Simulation summary

PET-OMat-S (machine-learned potential) gives Sb substituting for Al in Mn2CoAl (space group F-43m) (1 in 8) an energy of substitution of 1.24 eV.
PBEsol predicts that the Ru-Co compound Ru5Co2 (space group R-3m) (remark: without LO-TO splitting) has a highest phonon wavenumber at q = 0 (without LO–TO splitting) of 269 1/cm.
AM05 predicts that a neutral vacancy on the aluminum sublattice (next to 4 As) in Al3As2Sb (space group P63mc) (48-atom cell) (remark: doubtful: the moment doesn't fit the electron count, so bands are partly filled on this k-mesh) has a net spin magnetic moment per cell of 0.778 μB and a largest single-site spin moment (m_max) of 0.168 μB.
HSE06 gives a (001) film of Ni4ZnO5 (about 7 Å thick ({110} on the underlying cubic axes), with Mn for the outermost Ni) a largest single-site spin moment (m_max) of 4.244 μB.